Computed values

At the harmonic transition-state theory on optB88-vdW//rev-vdW-DF2 level, the bond scission of adsorbed CH₃C(CH₃)OH that gives CH₃C(CH₂)OH* and H* on platinum (111) (remark: the same calculation in rev-vdW-DF2 missed its lab check on barriers) shows a log10(k_1/s⁻¹), forward step, T = 200 °C of 4.8, a log10(k_1/s⁻¹), forward step, T = 300 °C of 6.2, a log10(k_1/s⁻¹), forward step, T = 400 °C of 7.2 and a log10 of the reverse rate constant in s⁻¹ at 300 °C, per site at unit coverages of 4.6.
According to HSE, a nearest-neighbor Si_{C}–Oᵢ pair in 4H-SiC (No. 186) (4H polytype, charge +1, spin 1/2, on the quasi-cubic site of C, about C1 symmetry, nucleus: Si with 4 C at 1.87 to 1.89 Å, 4.63 Å from the atom with the most spin) (remark: this charge is never the stable one; the isotropic part lacks core polarization) has a ²⁹Si HFC A_xx (principal value of smallest magnitude) of -43.5 MHz, a median-magnitude eigenvalue of A(²⁹Si) of -45.0 MHz and a ²⁹Si principal hyperfine coupling constant of largest magnitude of -65.4 MHz.
At the r2SCAN ΔSCF on r2SCAN+rVV10 geometries level, a Ta atom (in a molecule with no bond to the surface; bonded to 4 N) of intact adsorbed Ta(NtBu)(NEt2)3 on β-Si3N4(0001) with 6.0 NH2 and 6.0 NH per nm² (coverage 0.67 per nm²) (remark: its lab check passed, but had no case like this; its calibration, in a metal, may not carry over; less sure for a transition metal in a compound) shows a Ta 4f7/2 binding energy (referenced to the vacuum level of the adsorbate-free surface, calibrated to one measured line) of 28.27 eV.
According to BEEF-vdW on rescaled rev-vdW-DF2 geometries, hydrogen replacing one titanium atom 1.0 Å below the silicon-terminated (021) face of C49-TiSi₂ (axes a < c < b, H sits at the side of the vacancy, whose formation is included) (remark: the same calculation in rev-vdW-DF2 missed its lab check on pure metals; the real surface would probably be partly covered by its own adatoms; metastable, as the impurity lies lower away from the site) has an energy to substitute H for Ti, with H from ½ H₂(g) and Ti returned to Ti(s) of 3.10 eV and a solute segregation energy (zero at the corresponding site 4.5 Å deep, negative where this site is more stable) of -0.83 eV.
According to harmonic transition-state theory on rev-vdW-DF2, CH₃C(CH₃)NCHCH(ads) → CH₃CCH₃(ads) + CHCHN(ads) on NiAl(100) with Al termination (remark: this method missed its lab check on barriers) has a log10(k_1/s⁻¹), forward step, T = 200 °C of 5.3, a log10(k_1/s⁻¹), forward step, T = 300 °C of 6.6, a log10(k_1/s⁻¹), forward step, T = 400 °C of 7.6 and a log10 of the reverse rate constant in s⁻¹ at 300 °C, per site at unit coverages of -0.2.
At the harmonic transition-state theory on optB88-vdW//rev-vdW-DF2 level, the reaction Si2H6* → SiH3SiH2* + H* on Si-terminated TaSi2(10-12) precovered with 7.9 Br per nm² (1.53 nm² cell) (remark: the same calculation in rev-vdW-DF2 missed its lab check on clean surfaces' barriers; the surface itself rearranges; an adsorbed state may be short-lived; the layer has a lower arrangement that the search missed; the saddle has no imaginary mode on a rigid slab; the layer rearranges into a higher form than its reference, and a lower one may exist; may include a further rebuilding of the surface; DFT didn't follow the whole path) shows a log10 of the reverse rate constant in s⁻¹ at 300 °C, per site at unit coverages of 8.6.
At the optB88-vdW//rev-vdW-DF2 level, the reaction SiH2I2* → SiH2I* + I* on Si-terminated IrSi(011) (axes b < a < c) precovered with 4.4 PF3 per nm² (1.57 nm² cell) (remark: the same calculation in rev-vdW-DF2 missed its lab check on clean surfaces' barriers) shows an energy barrier for the surface reaction from the adsorbed initial state of 1.42 eV and an apparent activation barrier, referenced to the gas-phase reactant of 0.88 eV.
At the DD-PBE0 on HSE06 geometries level, a nearest-neighbor Y_{Al}–V_{O} pair in α-Al₂O₃ (charge +1, spin 1/2, about C1 symmetry, nucleus: Al with 5 O at 1.75 to 1.97 Å, 3.83 Å from the atom with the most spin) shows an e²qQ/h of ²⁷Al of 5.98 MHz and an atomic spin population (Voronoi partitioning) of 0.082 electrons.